Crystal; Symmetry; System; Theory; Result; experiment
orthorhombic HInO2; #31; -3% [001] uniaxial strain; GGA-PBEsol; electron band mass 0.23 m0; -
TiTaNb2N4; P3m1; -; PET-MAD-S 1.6 (machine-learned potential); bulk elastic modulus 248 GPa; -
WSe2; -; 2D slab, under an in-plane biaxial strain of -0.5%; WC; electron band mass 0.33 m0; -
orthorhombic PbF2; #19; -; B3LYP; calculated electronic band gap 5.93 eV; PbF2 (phase not stated): band gap = 5.8 eV (300 K)